Simulation summary

r²SCAN predicts that Hf2MoZn (P4/mmm) has a reflectance at a wavelength of 450 nm of 52 %, a reflectance at a wavelength of 550 nm of 48 %, a reflectance at a wavelength of 633 nm of 50 % and a reflectance at a wavelength of 650 nm of 51 %. r²SCAN gives PaFeSi (Cmcm) a reflectance at a wavelength of 450 nm of 54 %, a reflectance at a wavelength of 550 nm of 53 %, a reflectance at a wavelength of 633 nm of 55 % and a reflectance at a wavelength of 650 nm of 56 %.